Task: estimate the r2SCAN result for Li2AlRhO4 (space group P2/m).
Answer: average of the 6 shortest interatomic distances from the Al site 1.929 Å